At the PBE+D3(BJ) level, molybdenum-site antimony (site 1 of 4) in trigonal MoSSe (#156) (1 in 12) (remark: doubtful) shows a cell spin magnetic moment of 0.151 Bohr magnetons and a largest on-site spin moment of 0.045 Bohr magnetons.

At the DFT (PBE) level, a neutral aluminum monovacancy in trigonal AlGaN2 (#156) (36-atom cell) shows a cell spin magnetic moment of 3 Bohr magnetons and a largest on-site spin moment of 0.480 Bohr magnetons.